Compound & Symmetry & System & Theory & Remark & Result \\
\hline
(100) HfF4 with one additional HfF4 unit & - & reaction Hf* + 4 F* + 2 Hhfac(g) → HfF2(hfac)2(g) + 2 HF(g) at the added Hf atom (originally bonded to 6 F), A = 1.52 nm² per surface cell & ωB97M-V//r²SCAN+rVV10 & r2SCAN+rVV10 missed its lab check on which materials etch & overall reaction energy per removed atom 1.53 eV \\
SiBr2I + F channel of gas-phase SiFBr2I dissociation & - & - & B2GP-PLYP-D3(BJ)//ωB97X-D3(BJ) & not checked against measurements & 0 K bond dissociation energy 6.22 eV \\
clean (0001) facet of Co & - & bis(ethylcyclopentadienyl)ruthenium adsorbed on a full inhibitor layer of acetylacetone (enol) (bound by Hacac → C5H7O2* + ½ H2; 2.7 per nm²), slab cell with a surface area of 1.47 nm² & transition-state theory on optB88-vdW//r²SCAN+rVV10 & not checked against measurements; with estimated vibrations & activation energy of non-dissociative desorption at 250 °C (Arrhenius) 0.84 eV; log10 of the molecular desorption rate constant in s⁻¹ at 150 °C 8.2; log10 of the molecular desorption rate constant in s⁻¹ at 250 °C 10.2; log10 of the molecular desorption rate constant in s⁻¹ at 350 °C 11.5 \\
In in place of Hf at the 180° domain wall on (010) in polar orthorhombic (Pca21) Hf0.5Zr0.5O2 & - & with the tetragonal pattern reversed and the polar layers in register, which is locally Pbca, cations ordered in planes that alternate along c, charge -1, defect at (0, 0, 0) of the non-polar parent's cell, one defect per 53 Å² of wall & PBEsol on r²SCAN+rVV10 geometries & not checked against measurements; uncorrected for its images' field, which can attract the wall & defect–domain-wall binding energy (positive = attractive) 0.030 eV; magnitude of ΔE between the domains on either side of the wall 0.000 eV \\
α-cristobalite SiO2(101) surface with a single-silanol density of 4.9 nm⁻² & - & reaction Ge-O-H* + HfCl4 → Ge-O-HfCl3* + HCl (next cycle's ligand exchange; following O-H* + GeCl4 → O-GeCl3* + HCl and then O-GeCl3* + H2O → O-GeCl2(OH)* + HCl and then O-GeCl2(OH)* + H2O → O-GeCl(OH)2* + HCl and then O-GeCl(OH)2* + H2O → O-Ge(OH)3* + HCl; the grafted Ge is bonded to one O of the surface), lateral cell area of 1.63 nm² & rev-vdW-DF2//r²SCAN+rVV10 & r2SCAN+rVV10 missed its lab check on barriers & forward reaction barrier from the adsorbed state 0.83 eV; E_TS relative to separated reactants -0.35 eV; E_b,rev referenced to the adsorbed products 0.23 eV; overall energy barrier including desorption (largest rise from any state to a later one) 1.01 eV \\
β-trisilicon tetranitride & - & complex of a N vacancy and H at an interstitial site, charge -1, spin 1/2, on the N site with 3 Si at a mean 1.74 Å, about C1 symmetry, nucleus: Si with 3 N at 1.79 to 1.82 Å, 2.79 Å from the atom with the most spin & r²SCAN on HSE06 geometries & this charge is never the stable one & spin density integrated over the atom's Voronoi cell 0.130 electrons \\
hexagonal ZrRuAs & P-62m & structure optimized with r2SCAN & r²SCAN + Boltzmann transport with a constant relaxation time & this method missed its lab check on Hall coefficients for a constant mean free path; so anisotropic that a polycrystal's value can lie far from the mean & ordinary Hall effect (OHE) coefficient in a weak a-axis magnetic field at 295 K (negative for electrons) -0.707 ×10⁻¹⁰ m³/C; ordinary weak-field Hall coefficient at 295 K with the field along the c axis (negative for electron-like carriers) 20.4 ×10⁻¹⁰ m³/C; ordinary Hall coefficient R_0 in the weak-field limit at 295 K, averaged over directions (negative for electron-like carriers) 6.34 ×10⁻¹⁰ m³/C \\
gas-phase reaction Ti(N(CH3)2)2Cl2 → Ti(CH3NCH2)Cl2 + HN(CH3)2 & - & - & transition-state theory on CCSD(T)//PBE0-D3(BJ) with Lindemann falloff & the same calculation in ωB97M-V missed its lab check on main-group rates; the saddle lies below the separated products & common logarithm of the gas-phase rate coefficient in s⁻¹ at 300 °C, N2 pressure 100 Pa -2.2 \\
amorphous In-Ga-Zn-O (In:Ga:Zn = 3:1:2) & - & Zn atom (bonded to 4 O at 1.90 to 2.05 Å) (the lower in coupling of 2 such), undefected host, quenched structure no. 4 & HSE06 on r²SCAN geometries & such values missed their lab check; a learned potential made the glass; the sign means little, as η is near 1 & C_Q(⁶⁷Zn) -20.0 MHz \\
product-side complex along the gas-phase abstraction path from MoOF4 + SiH3 to MoOF3 + SiH3F & - & spin multiplicity 2 & r²SCAN-D4//ωB97X-D3(BJ) & not checked against measurements & enthalpy at 298 K with respect to the infinitely separated reactants -199.4 kJ mol⁻¹ \\
gas-phase dissociative ionization e⁻ + TiCpCl2 → TiCpCl + Cl⁺ + 2 e⁻ & - & - & PBE0-D3(BJ)//ωB97X-D3(BJ) & not checked against measurements & thermodynamic threshold energy at 0 K 17.38 eV \\
isolated slab of 4 cation layers cleaved from bulk rutile GeO2 (P42/mnm) along the (110) plane & - & 5 adsorbed H2O per face in a 2×1 cell (36 Å²) & one-shot HSE06 on r²SCAN+rVV10 orbitals and geometries & the same calculation in r2SCAN+rVV10 missed its lab check & surface energy (mean of both faces, relative to the crystal and free H2O at 0 K) -0.7 J/m^2; average adsorption energy E_ads per H2O molecule, referenced to the clean slab (negative if favourable) -0.785 eV \\
gas-phase reaction SeH(NHMe) → SeH + NHMe & - & - & ωB97M-V//PBE0-D3(BJ) & not checked against measurements & bond-breaking enthalpy at 298 K 214.9 kJ mol⁻¹; reaction free energy at 298 K and 1 bar 170 kJ mol⁻¹; reaction free energy at 500 K and 1 bar 139 kJ mol⁻¹; reaction free energy at 700 K and 1 bar 108 kJ mol⁻¹ \\
gaseous Ti2(C6H15NSi)2(NMe2)4 in the saturated vapor over solid Ti2(C6H15NSi)2(NMe2)4 (C6H15NSi has SMILES CC(C)(C)[Si](C)(C)[N-2]) & - & molecular solid crystallizing in P21/c, primitive cell containing 2 formula units & r²SCAN+rVV10//rev-vdW-DF2 & the same calculation in rev-vdW-DF2 missed its lab check on differences between like compounds; melting and decomposition are ignored & vapor mole fraction y_i at P_sat = 1 Torr 1 \\
gas-phase reaction CH3CCC(CH3)O → CH3C(O)CCCH2 + H & - & - & a collision-limit estimate on PBE0-D3(BJ) with Lindemann falloff & not checked against measurements & upper bound on the rate constant as log10(k/s⁻¹), 300 °C, 100 Pa N2 -15.8 \\
gaseous HfF4(OMe2) & - & name: (dimethyl ether)tetrafluorohafnium & ωB97M-V//ωB97X-D3(BJ) & not checked against measurements & VIE 11.75 eV; IE_ad (cation made up of loosely associated fragments) 10.40 eV \\
Al(C2H5)2(CH3) adsorbed on Al-terminated Al3Ti(110) & - & - & RPBE//rev-vdW-DF2 & the same calculation in rev-vdW-DF2 missed its lab check; some starts fell apart, so it may be short-lived & ΔE_ads (negative for stable adsorption) 0.05 eV; formation energy with Al(s), CH4(g) and H2(g) as reference states 4.06 eV \\
NH adsorbate layer on the Si termination of TiSi(210) (axis convention b < c < a) & - & lateral cell area: 0.97 nm² & RPBE//rev-vdW-DF2 & not checked against measurements & average formation energy per adsorbed species at 12.3 per square nanometre, relative to NH3 and H2 in the gas phase 0.15 eV \\
gas-phase EI fragmentation pathway CF3NO + e⁻ → CF2NO + F⁺ + 2e⁻ & - & parent molecule: trifluoronitrosomethane & B2GP-PLYP-D3(BJ)//ωB97X-D3(BJ) & this method's mean absolute error is over its lab check's limit & thermodynamic threshold energy at 0 K 21.59 eV \\
reaction Ru(CH2CHCHCH2)(PhEt)* + O* → Ru(CH2CHCHCH2)* + cyclo[C(CH2CH3)(O)CHCHCHCHCH]* on Ru(0001) & - & PhEt: ethylbenzene & harmonic transition-state theory on rev-vdW-DF2 & this method missed its lab check on barriers; the path may rise further; only an estimate, as no saddle converged & base-10 logarithm of the per-site forward rate constant in s⁻¹ at 200 °C and unit coverages -5.7; base-10 logarithm of the per-site forward rate constant in s⁻¹ at 300 °C and unit coverages -2.4; base-10 logarithm of the per-site forward rate constant in s⁻¹ at 400 °C and unit coverages -0.1; base-10 logarithm of the per-site reverse rate constant in s⁻¹ at 300 °C and unit coverages 1.3 \\
orthorhombic rhodium monosilicide (RhSi) & Pnma & Rh self-interstitial & RPBE + dilute-defect thermodynamics & not checked against measurements; may depend on the cell's size & effective energy of formation of the defect at low temperature, stoichiometric crystal 2.92 eV \\
single gas-phase pair of neutral Cs and Pb atoms & - & lowest of the calculated electronic states & scalar-relativistic r²SCAN & - & splitting between the two lowest-energy electron configurations found (R = 0.7 Å) 0.12 eV; splitting between the two lowest-energy electron configurations found (R = 0.8 Å) 0.25 eV; splitting between the two lowest-energy electron configurations found (R = 0.9 Å) 0.08 eV; splitting between the two lowest-energy electron configurations found (R = 1 Å) 0.13 eV; splitting between the two lowest-energy electron configurations found (R = 1.1 Å) 0.81 eV; splitting between the two lowest-energy electron configurations found (R = 2.2 Å) 0.97 eV \\
a-Al2O3 (7.2 OH/nm²) & - & surface O atom (bonded to H and 2 Al, and to Zr of the adsorbate; donating an H bond to O; 1.3 Å below the adsorbate-free surface's top heavy atom) beside intact adsorbed ZrCl4, adsorbed at an areal density of 0.90/nm² & PBEsol ΔSCF on r²SCAN+rVV10 geometries & its lab check passed, but had no case like this; one small patch, and a learned potential made the glass; the surface is metastable, as it has a lower form; a bond of the surface opens & O 1s binding energy (referenced to the vacuum level of the adsorbate-free surface, calibrated to one measured line) 537.27 eV; O 1s binding energy shift relative to the substrate peak 1.22 eV \\
InGaZnO4 in the amorphous phase & - & In atom (with a share of the trapped electrons; neighbours O at 2.21, 2.25, 2.26 and 2.28 Å; nearest metal In at 2.83 Å; 1.59 Å from the defect) at an O vacancy holding one H (charge -1; as H on metal; the missing O was bonded to 3 In and 1 Ga; nearest metals In at 1.6 Å, In at 1.8 Å, In at 2.2 Å, Zn at 3.5 Å and Ga at 3.6 Å) & HSE06 ΔSCF on r²SCAN geometries & not checked against measurements; a learned potential made the glass; metals trap two of the electrons, and in HSE06 such forms are almost never as stable as charge +1; without the cell's charged background, about 0.2 eV higher per unit of positive charge & In 3d core-level binding energy shift relative to the In average in the defect-free film -0.14 eV \\